Calculated properties

(0 1 0) Ba2YCu2CoO7 surface (space group Pmmm), Cu2CoO4 termination above Ba2YO3 and, on the other side, Ba2YO3 termination above Cu2CoO4 by DFT-r2SCAN → avg. surface energy γs 1.05 J/m2, half the trace of the mean surface stress tensor (tensile positive) 2.3 N/m
(0 0 1) Mn6Ga2C surface (space group P4/mmm), MnGa termination above 2 Mn and, on the other side, Mn2C termination above MnGa by DFT-r2SCAN → avg. surface energy γs 1.55 J/m2, half the trace of the mean surface stress tensor (tensile positive) 1.2 N/m
(0 0 1) La4IrPtAu2 surface (space group P2/m), 2 La termination above IrPt and, on the other side, 2 Au termination above 2 La by DFT-r2SCAN → avg. surface energy γs 0.86 J/m2, half the trace of the mean surface stress tensor (tensile positive) 0.3 N/m
(0001) BaFe2Al9 surface (space group P6/mmm), BaFe2Al3 termination above 6 Al and, on the other side, 6 Al termination above BaFe2Al3 by DFT-r2SCAN → avg. surface energy γs 1.41 J/m2, half the trace of the mean surface stress tensor (tensile positive) 0.6 N/m
ZnNi9O10 (space group P-1), (110) surface, ending in Ni5O5 over ZnNi4O5 and, on the other side, ending in ZnNi4O5 over Ni5O5 by r2SCAN+U → avg. surface energy γs 1.10 J/m2, depth of empty surface states below the conduction band minimum 0.40 eV, half the trace of the mean surface stress tensor (tensile positive) 3.6 N/m
(1 1 0) Ag2MnAlSe4 surface (space group I-4), Se termination above AgAl and, on the other side, Se termination above AgMn by r2SCAN+rVV10 → avg. surface energy γs 0.55 J/m2, half the trace of the mean surface stress tensor (tensile positive) 0.3 N/m
Ba2F5 (space group Ibam), (011) surface, ending in F over Ba and, on the other side, ending in Ba over F by DFT-r2SCAN → avg. surface energy γs 0.47 J/m2, half the trace of the mean surface stress tensor (tensile positive) 0.4 N/m
YRu4P12 (space group Im-3), (100) surface, ending in YP4 over 4 P and, on the other side, ending in 4 P over 4 Ru by DFT-r2SCAN → avg. surface energy γs 1.34 J/m2, half the trace of the mean surface stress tensor (tensile positive) -0.4 N/m
CuAl5S8 (space group F-43m), (210) surface, ending in S over Al2S2 (out of Al2S3) and Cu and, on the other side, ending in S (out of Al2S4) over Al by DFT-r2SCAN → avg. surface energy γs 0.69 J/m2, half the trace of the mean surface stress tensor (tensile positive) 0.5 N/m
(1 1 1) RuRhZnSn surface (space group F-43m), Zn termination above Ru and, on the other side, Rh termination above Sn by DFT-r2SCAN → avg. surface energy γs 2.06 J/m2, half the trace of the mean surface stress tensor (tensile positive) 1.1 N/m
(1 1 0) AuCu3-type NpPd3 surface, 2 Pd termination above NpPd and, on the other side, NpPd termination above 2 Pd by DFT-r2SCAN → avg. surface energy γs 1.69 J/m2, half the trace of the mean surface stress tensor (tensile positive) 1.9 N/m
(1 0 3) silver zinc tin sulfide surface (space group I-4), S termination above Zn and, on the other side, Sn termination above S by DFT-r2SCAN → avg. surface energy γs 0.53 J/m2, half the trace of the mean surface stress tensor (tensile positive) 0.1 N/m
(1 0 1) WMo3 surface (space group Immm), W termination above Mo and, on the other side, Mo termination above Mo and Mo by DFT-r2SCAN → avg. surface energy γs 3.54 J/m2, half the trace of the mean surface stress tensor (tensile positive) 3.2 N/m
YAB (YAB), (10-11) slab, O termination above O and Al and, on the other side, O termination above O and B by DFT-r2SCAN → avg. surface energy γs 1.01 J/m2, occupied surface-state energy relative to the VBM 1.04 eV, half the trace of the mean surface stress tensor (tensile positive) 3.1 N/m
(1 0 1) PrMn4Al8 surface (space group I4/mmm), half a layer of Al termination above Al and Mn2Al2 and, on the other side, half a layer of Al termination above PrMn2Al2 by DFT-r2SCAN → avg. surface energy γs 1.51 J/m2, half the trace of the mean surface stress tensor (tensile positive) 0.3 N/m
(1 0 0) NdCr4Al8 surface (space group I4/mmm), Al termination above Al and 4 Cr and, on the other side, NdAl4 termination above Al by DFT-r2SCAN → avg. surface energy γs 1.46 J/m2, half the trace of the mean surface stress tensor (tensile positive) 0.9 N/m